DFT results

1. Li5SbO5 (space group C2/m), +3% uniaxial strain along [001]: DFT-PBEsol energy relative to the unstrained cell 4.608 meV/atom, uniaxial stress, positive in tension 5.268 GPa
2. ferroelectric LiTaO3 (space group R3c), +0.8% uniaxial strain along [0001]: DFT-PBEsol energy relative to the unstrained cell 0.479 meV/atom, uniaxial stress, positive in tension 1.785 GPa